HSE06 predicts that Ag₃OsBr₂F₆ in C2/m has a theoretical band gap of 2.0 eV.
HSE06 predicts that ZnScInTe₃ in P2₁/m has a theoretical band gap of 0.8 eV.
HSE06 predicts that LiCrUS₄ in Imma has a theoretical band gap of 1.3 eV.
HSE06 predicts that Cs₄Cl₃F in Cmmm has a theoretical band gap of 6.1 eV.
HSE06 gives Rb₃HfS₃ in C2/m a theoretical band gap of 0.7 eV.
HSE06 predicts that Cr₃Fe₂Si₂ in R3m has a theoretical band gap of 0.0 eV.
r2SCAN predicts that ZrPdPtZn in I-4m2 has a theoretical band gap of 0.0 eV.
HSE06 predicts that K₂B₂S₇ in C2/c has a theoretical band gap of 3.7 eV.